Calculated properties

reaction Rh(EtCp)* → Rh(cyclo[C(CHCH3)CHCHCHCH])* + H* on Rh(111)
functional: rev-vdW-DF2
remark: this method missed its lab check
activation energy from the adsorbed reactant: 0.82 eV

the reaction HCHO* → CH2* + O* on Si-terminated IrSi(011) (axes b < a < c)
functional: r2SCAN+rVV10//rev-vdW-DF2
remark: the same calculation in rev-vdW-DF2 missed its lab check
activation energy from the adsorbed reactant: 1.35 eV
apparent activation energy relative to the gas-phase reactant: -0.82 eV

dissociation step Mo(HF)NF₂(ad) → MoNF₂(ad) + HF(ad) on β-Mo₂N(001) with mixed Mo/N termination
functional: RPBE//rev-vdW-DF2
activation energy from the adsorbed reactant: 0.15 eV

reaction Ru(EtCp)2* → Ru(cyclo[C(CHCH3)CHCHCHCH])(EtCp)* + H* on Ru(0001) precovered with 0.6 (EtCp) per nm², lateral cell area: 1.59 nm²
functional: optB88-vdW//rev-vdW-DF2
remark: the same calculation in rev-vdW-DF2 missed its lab check on clean surfaces' barriers
activation energy from the adsorbed reactant: 0.62 eV
ETS(covered) − ETS(clean), both relative to the gas phase: 0.20 eV